Simulation summary

tetragonal RhFeTa4 (No. 124) by SevenNet-0 (machine-learned potential) => lowest optical phonon at the zone centre (negative if imaginary) 65.92 cm⁻¹
orthorhombic Ni3Co (No. 44) by PBEsol => lowest optical phonon at the zone centre (negative if imaginary) 151.8 cm⁻¹